Simulation summary

We ran PBEsol on Ga substituting for Ge in HfTiSiGe (Pmmm) (12.5% Ga) and found that its a is 3.746 Å, its length of lattice vector b is 3.818 Å, its c-axis length is 4.552 Å, its mean dopant-site bond length (CN = 12) is 2.817 Å and its relative change in mean atomic volume is -0.115 %.

We ran PBEsol on a neutral Hf-on-In antisite in Hf3InN4 (Pm-3m) (32-atom cell) and found that its average outward breathing displacement of the defect's nearest neighbours is -0.014 Å and its greatest distance moved by any host atom is 0.050 Å.